Computed values

Compound; Case; Theory; Remark; IR intensity per cell summed over both in-plane directions [km/mol]
SiO2(101) (α-cristobalite, 4.9 single silanols/nm²); "band of the bend of OH bonded to Si (mixed with the Si-O stretch of OH bonded to Si; motion of the slab's own bonds; the lower in wavenumber of 2 such; one mode per cell) at the reacting site after the step Y-O-H* + HfCl4 → Y-O-HfCl3* + HCl (earlier: YCp3 binds at O-H and loses Cp as CpH, then H2O replaces the grafted group's Cp with OH, releasing CpH (twice)), 1.6 nm² per periodic cell"; PBEsol; "not checked against measurements; another conformer than in r2SCAN+rVV10; one OH had gained or lost an atom beforehand, which the equation doesn't show; the product may have lower forms; less sure, as it couples to atoms that were held; rough, from few k-points"; 110